{"formula": "Ti3Pt", "sg": "Pm-3n", "case": "zinc replacing titanium, 1 in 24", "xc": "r2SCAN meta-GGA", "substitution energy E_sub [eV]": 0.44}
{"formula": "Fe3AlSi2(1 1 0)", "sg": "P4/mmm", "case": "3.9 Å film", "xc": "GGA-PBEsol", "net magnetization [Bohr magnetons per atom]": 0.74}
{"formula": "Sc4Pd2Ag", "sg": "R-3m", "case": "(0001) surface, 22.2 Å film", "xc": "HSE06 hybrid DFT", "work function Φ [eV]": 2.77}
{"formula": "PtNi4", "sg": "I4/m", "case": "(110) surface, 4.0 Å film", "xc": "rMS-RPBEl", "remark": "doubtful: it includes the strain energy of another functional's geometry", "surface formation energy [J m-2]": 2.37}